Calculated properties

amorphous SiO2 with 4.1 OH per nm², etch step (*O)3Si(OH) + HF(g) + NH3(g) → (*O)2SiF(OH) + *OH + NH3(g) (HF breaking the Si-O back bond, with NH3 as the proton's relay), at a site where one Si atom starts bonded to O at 1.60, O at 1.63, O at 1.64, O at 1.64 Å, 1.45 nm² cell
functional: transition-state theory on r2SCAN+rVV10
remark: this method missed its lab check on barriers; a higher saddle may lie on the way; one patch of a glass that a learned potential made; one site of one small amorphous model; the products lie above the transition state; the saddle covers only a later part of the step; the surface is metastable, as it has a lower form
log10 of the kinetic constant in s⁻¹ for the adsorbed molecule passing over the barrier at 25 °C: -0.4
log10 of the kinetic constant in s⁻¹ for the adsorbed molecule passing over the barrier at 250 °C: 5.2
log10 of the kinetic constant in s⁻¹ for the adsorbed molecule passing over the barrier at 600 °C: 8.2

otherwise bare Si(001)-(2×1) strained +1.5% in plane, reaction H* + H* → H2(g) (recombinative desorption) at neighbouring atoms of two dimers in one row (Si-H and Si-H), A = 2.44 nm² per surface cell
functional: transition-state theory on r2SCAN+rVV10
remark: this method missed its lab check on barriers; a bare dimer is flat rather than buckled in some state; on this stretched face a flat dimer may be lower
log10 of the rate constant in s⁻¹ at 400 °C: -2.7
log10 of the rate constant in s⁻¹ at 600 °C: 1.2
log10 of the rate constant in s⁻¹ at 800 °C: 3.6
log10 of the rate constant in s⁻¹ at 1000 °C: 5.2